Simulation summary

Formula  Space group  Case  Method  Remark  Result
orthorhombic Ta18N29  Amm2, orthorhombic  -  r2SCAN  -  energy of formation -1.23 eV/atom
orthorhombic thallium(III) arsenate  Cmcm, orthorhombic  -  HSE06  -  calculated least direct gap 2.45 eV
orthorhombic Ni6RuPt5  Pmmm, orthorhombic  -  r2SCAN  -  net moment 0.71 μB/atom
Li2CaGeO4  I-42m  -  r2SCAN  -  calculated band gap 5.09 eV
cubic Na3Er4Pd24AuO32  Im-3, cubic  -  r2SCAN  4f levels left out  calculated band gap 0.00 eV
orthorhombic Sc4Ge3Se  Cmcm, orthorhombic  -  r2SCAN  -  volume 19.4 Å³/atom
rhombohedral In6IrO12  R-3, rhombohedral  -  r2SCAN  -  energy of formation -1.59 eV/atom
orthorhombic MnClF  Pmmn, orthorhombic  (001)-oriented surface  r2SCAN+rVV10  -  surface energy 0.11 J/m2
BaAg2GeS4  P3121  -  r2SCAN+rVV10  -  energy of formation -0.92 eV/atom
orthorhombic GdFeSc30Te16Se32  Fmm2, orthorhombic  (001)-oriented surface  r2SCAN+rVV10  may be polar  surface energy 0.78 J/m2
SrCaPrSbO6  P-1  (110) surface  r2SCAN  -  surface energy 1.15 J/m2
rhombohedral BiTi6S13F  R3, rhombohedral  -  HSE06+D3  -  calculated band gap 1.53 eV
tetragonal TlIn7P8S32  I-4, tetragonal  -  HSE06+D3  -  volume 23.1 Å³/atom
tetragonal Fe2RuHg  P4_2/mcm, tetragonal  -  r2SCAN  -  volume 14.7 Å³/atom
hexagonal Nb5Ga2C4  P6_3/mmc, hexagonal  -  r2SCAN  -  shear modulus 120 GPa; Young's modulus 303 GPa
Rb6K12Tm5AgV12O48  C2/m  -  r2SCAN  4f moments left out  net moment 0.00 μB/atom